First-principles data

We ran PBEsol ΔSCF on r2SCAN+rVV10 geometries on a Si atom (in a molecule with no bond to the surface; bonded to 2 H and 2 N) of intact adsorbed SiH2(NEt2)2 on CH₃-functionalized a-SiO₂ with 4.1 Si-CH₃ sites per nm² (areal coverage of 0.69 per square nanometer) (remark: its lab check passed, but had no case like this; one small patch, and a learned potential made the glass) and found that its Si 2p3/2 core-level binding energy (CLBE, from the surface's pre-adsorption vacuum level, aligned to one measured peak) is 105.24 eV and its ΔEB(Si 2p3/2) relative to the substrate line is -2.59 eV.

When a Si atom (bonded to 3 Cl and Si, and to Si of the surface) of intact adsorbed Si2Cl6 on bare Si(100), with buckled dimers (p(2×2)) (coverage 0.85 per nm²) is calculated with HSE06 ΔSCF on r2SCAN+rVV10 geometries (remark: its lab check passed, but had no case like this; at best metastable, as a reacted form is lower), the Si 2p3/2 core-level binding energy (CLBE, from the surface's pre-adsorption vacuum level, aligned to one measured peak) is 106.91 eV and the ΔEB(Si 2p3/2) relative to the substrate line is 2.61 eV.